crystal	space group	system	theory	remark	result
Zn2Rb2OSe2	C2/m	+2% uniaxial strain along [100]	HSE06 hybrid DFT	-	calculated E_gap 2.93 eV
ordered Al0.5Ga1.5STe2	P1	-	optB88-vdW	doubtful	average electron effective mass 0.19 m_e
InSbO3	R3m	at 6 GPa	AM05	-	volume per atom 14.7 Å³ per atom
NiRbCsO2	Cmcm	-	PBEsol+U	-	highest spin magnetic moment among all atomic sites 1.453 Bohr magnetons
Ag2RbFrTe2	P-3m1	-	HSE06 hybrid DFT	-	volume per atom 37.3 Å³ per atom
ordered Al0.5In0.5Pt	Cmcm	-	HSE06 hybrid DFT	-	volume per atom 17.3 Å³ per atom
ordered AlGeSe1.5S0.5	Fmm2	-	r2SCAN meta-GGA	-	volume per atom 23.0 Å³ per atom
CsLiPdF6	P312	-	r2SCAN meta-GGA	without LO-TO splitting	highest-frequency Γ mode without LO–TO splitting 606 1/cm
SnSi2	I41/amd	-0.8% biaxial strain in the (110) plane	r2SCAN meta-GGA	-	out-of-plane strain ε⊥ for the (110) orientation 0.637 %
PbSi3Ge4	R3m	-	BLYP	-	calculated E_gap 0.00 eV
SrBa2O3	Immm	-1.5% uniaxial strain along [010]	r2SCAN meta-GGA	-	strain energy per atom 1.719 meV per atom; stress along the uniaxial loading direction (positive for tension) -1.893 GPa
Li2NaP	Fm-3m	-	r2SCAN meta-GGA	-	D_calc 1.877 g/cm3; mean nearest-neighbor separation 2.691 angstrom; a-axis lattice constant 6.215 angstrom; avg. NN distance at the Na site (14 neighbors) 2.870 angstrom
SnInPd	Cmmm	-	DFT (PBEsol)	-	lowest ω_opt(Γ) (< 0 if imaginary) 64.42 1/cm; electron-phonon coupling strength λ 0.500; electron mean free path λ (300 K) 7.180 nm
RbPS3	Immm	-	DFT-LDA	-	calculated smallest direct gap 1.778 eV
ordered ScAl0.75Ga0.25O3	P-1	-	HSE06 hybrid DFT	-	calculated E_gap 6.65 eV
MoCoN2	P6_3/mmc	on the lattice of CdMoN2	WC	-	DOS near EF (about ±0.2 eV) 0.711 states/eV per atom; near-EF spin polarization -85.19 %; highest spin magnetic moment among all atomic sites 2.415 Bohr magnetons
PdGeTe	F-43m	-	HSE06 hybrid DFT	-	bulk modulus K 90 GPa
ZnCa2O2Br2	C2/m	-	RPA@r2SCAN	-	formation energy per atom -2.43 eV/atom
IrCsTe2	P6_3/mmc	-	WC	-	average electron effective mass 0.23 m_e
half-Heusler BiRhZr	-	+2% biaxial strain in the (001) plane, other dimensions held	r2SCAN meta-GGA	-	lowest ω_opt(Γ) (< 0 if imaginary) 144.6 1/cm
CdLiRbTe2	I-4m2	-	PET-MAD-S 1.6+D3(BJ) (machine-learned potential)	-	shear modulus (VRH average) 10.01 GPa; Hill-averaged Young's modulus 25.84 GPa; elastic constant C11 42.66 GPa; elastic constant C12 8.41 GPa; elastic constant C13 11.88 GPa; elastic constant C33 36.44 GPa
Mn3Hg3Se4Te2	P3m1	-	r2SCAN+rVV10	not the ground state	magnetic moment per atom 1.25 μ_B/atom
Cu3Sr2Ge	R-3m	-	HSE06 hybrid DFT	-	DOS near EF (about ±0.2 eV) 0.391 states/eV per atom
AuNiTaTi	P4mm	-	DFT-LDA	-	formation energy per atom -0.34 eV/atom